Calculated properties

La$_3$FeGa$_5$ (P-62m, No. 189); r²SCAN with spin–orbit coupling; magnetic anisotropy constant: 0.048 MJ/m³; magnetic anisotropy energy: 0.060 meV per magnetic atom
MnNi$_2$Pd (P4/mmm, No. 123); r²SCAN with spin–orbit coupling; magnetic anisotropy constant: -0.43 MJ/m³; magnetic anisotropy energy: -0.044 meV per magnetic atom
Ni$_{15}$PtAl$_4$ (P4/mmm, No. 123); r²SCAN with spin–orbit coupling; magnetic anisotropy constant: -2.77 MJ/m³; magnetic anisotropy energy: -0.24 meV per magnetic atom
Ta$_2$Co$_2$In (P4/mbm, No. 127); r²SCAN with spin–orbit coupling; magnetic anisotropy constant: 0.81 MJ/m³; magnetic anisotropy energy: 0.19 meV per magnetic atom
CaCrCoP2 (I-4m2); r²SCAN with spin–orbit coupling; magnetic anisotropy constant: 0.29 MJ/m³; magnetic anisotropy energy: 0.072 meV per magnetic atom
VCrAlC (P-3m1, No. 164); r²SCAN with spin–orbit coupling; magnetic anisotropy constant: 0.064 MJ/m³; magnetic anisotropy energy: 0.018 meV per magnetic atom
ZrMnIn5 (P4/mmm); r²SCAN with spin–orbit coupling; magnetic anisotropy constant: -1.25 MJ/m³; magnetic anisotropy energy: -1.2 meV per magnetic atom
Fe$_2$Co (C2/m, No. 12); r²SCAN with spin–orbit coupling; magnetic anisotropy constant: 0.070 MJ/m³; magnetic anisotropy energy: 0.0050 meV per magnetic atom; magnetic anisotropy field: 0.071 T; magnetic hardness parameter: 0.12; bound on the energy product: 136 kJ/m³
CoIrCuGe (F-43m, No. 216); r²SCAN with spin–orbit coupling; magnetic anisotropy constant: -4.85 MJ/m³; magnetic anisotropy energy: -1.5 meV per magnetic atom
Fe$_4$Pd$_5$Au (P4/mmm, No. 123); r²SCAN with spin–orbit coupling; magnetic anisotropy constant: -0.027 MJ/m³; magnetic anisotropy energy: -0.0060 meV per magnetic atom
Y$_3$Co$_4$ (Immm, No. 71); r²SCAN with spin–orbit coupling; magnetic anisotropy constant: 0.024 MJ/m³; magnetic anisotropy energy: 0.0051 meV per magnetic atom
MnFe$_2$ (I4/mmm, No. 139); r²SCAN with spin–orbit coupling; magnetic anisotropy constant: -1.46 MJ/m³; magnetic anisotropy energy: -0.11 meV per magnetic atom
La$_2$CoNi$_3$As$_4$ (P-4m2, No. 115); r²SCAN with spin–orbit coupling; magnetic anisotropy constant: 0.060 MJ/m³; magnetic anisotropy energy: 0.064 meV per magnetic atom
Mn$_3$Ni$_2$Pt$_3$ (Immm, No. 71); r²SCAN with spin–orbit coupling; magnetic anisotropy constant: 0.89 MJ/m³; magnetic anisotropy energy: 0.20 meV per magnetic atom
TiCrGaC (P-6m2, No. 187); r²SCAN with spin–orbit coupling; magnetic anisotropy constant: 0.13 MJ/m³; magnetic anisotropy energy: 0.040 meV per magnetic atom; magnetic anisotropy field: 0.79 T; magnetic hardness parameter: 1.00; bound on the energy product: 32 kJ/m³
PdPt$_3$Ag$_2$ (P-3m1, No. 164); r²SCAN with spin–orbit coupling; magnetic anisotropy constant: -0.72 MJ/m³; magnetic anisotropy energy: -0.42 meV per magnetic atom